r²SCAN gives an O atom (neighbours In at 2.08 Å (which has 5 O), In at 2.12 Å (5 O), In at 2.33 Å (6 O), In at 2.34 Å (6 O)) in InGaZnO4 (amorphous, low density, 5.53 g/cm³) (pristine, quenched model 1) (remark: not checked against measurements; a learned potential made the glass) an initial-state O 1s binding-energy shift (relative to its element's mean in the defect-free film) of 0.16 eV.
transition-state theory on HSE06-D3(BJ)//r2SCAN+rVV10 gives the etch step (*O)2SiF2 + PF5(g) → (*O)SiF3 + *OPF4 (PF5 breaking the Si-O back bond; once the site has reacted with 1 HF) on α-cristobalite SiO2(101) with 4.9 single silanols per nm² (1.63 nm² cell) (remark: r2SCAN+rVV10 missed its lab check on barriers; a barrierless path may exist) a log10 of the rate of crossing the barrier in s⁻¹ (from the gas at 1 Torr, per free site, 25 °C) of -25.5, a log10 of the rate of crossing the barrier in s⁻¹ (from the gas at 1 Torr, per free site, 250 °C) of -15.1, a log10 of the rate of crossing the barrier in s⁻¹ (from the gas at 1 Torr, per free site, 600 °C) of -9.3, a log10 of the rate constant of crossing the barrier in s⁻¹ (from the adsorbed state, 25 °C) of -18.9, a log10 of the rate constant of crossing the barrier in s⁻¹ (from the adsorbed state, 250 °C) of -6.8 and a log10 of the rate constant of crossing the barrier in s⁻¹ (from the adsorbed state, 600 °C) of -0.4.